Calculated properties

fluorite-type NbH2 in Fm-3m
functional: DFT (r2SCAN)
density: 6.71 g/cm^3
ΔE vs. competing phases: -31 meV/atom
atomization energy per atom: 3.97 eV atom⁻¹
electronic DOS g(E_F): 0.31 per eV per atom
experiment: cohesive energy 4.13 eV per atom

AcTaSiO6 in P312
functional: DFT (r2SCAN)
density: 7.44 g/cm^3
ΔE vs. competing phases: 91 meV/atom
atomization energy per atom: 6.96 eV atom⁻¹

Li2BC in P-6m2
functional: r2SCAN+rVV10
density: 1.53 g/cm^3
ΔE vs. competing phases: 15 meV/atom
atomization energy per atom: 4.64 eV atom⁻¹
electronic DOS g(E_F): 0.11 per eV per atom

SrRuPdAs2 in I-4m2
functional: DFT (PBEsol)
density: 7.55 g/cm^3
electronic DOS g(E_F): 0.70 per eV per atom

GaO in P6_3/mmc
functional: r2SCAN+rVV10
density: 5.62 g/cm^3
ΔE vs. competing phases: 143 meV/atom
atomization energy per atom: 4.59 eV atom⁻¹

Cs3Cd4As4 in I4/mmm
functional: DFT (r2SCAN)
density: 5.58 g/cm^3
ΔE vs. competing phases: 35 meV/atom
atomization energy per atom: 2.08 eV atom⁻¹
electronic DOS g(E_F): 0.38 per eV per atom

BaICl in Pnma
functional: r2SCAN+rVV10
density: 4.84 g/cm^3
ΔE vs. competing phases: -46 meV/atom
atomization energy per atom: 4.28 eV atom⁻¹
experiment: BaICl (Pnma): density 4.6 g/cm³ (Eu-doped)

RuAsP in Pmn2_1
functional: vdW-DF3-opt2
density: 7.28 g/cm^3
experiment: RuAsP (loellingite, Pnnm): density 7.41 g/cm³ (298 K)

MgHgIn in P4mm
functional: DFT (r2SCAN)
density: 8.34 g/cm^3
atomization energy per atom: 1.66 eV atom⁻¹
electronic DOS g(E_F): 0.33 per eV per atom

Pb2SBr2 in P-3m1
functional: r2SCAN+rVV10
density: 6.43 g/cm^3
ΔE vs. competing phases: 37 meV/atom
atomization energy per atom: 3.32 eV atom⁻¹

Cu2ZnSnSe4 in Pmm2
functional: r2SCAN+rVV10
density: 5.70 g/cm^3
ΔE vs. competing phases: 40 meV/atom
atomization energy per atom: 3.46 eV atom⁻¹
electronic DOS g(E_F): 0.02 per eV per atom
experiment: Cu2ZnSnSe4 (I-4): density 5.67 g/cm³

RbBa3As2H in Imm2
functional: DFT (r2SCAN)
density: 4.69 g/cm^3
ΔE vs. competing phases: 65 meV/atom
atomization energy per atom: 3.12 eV atom⁻¹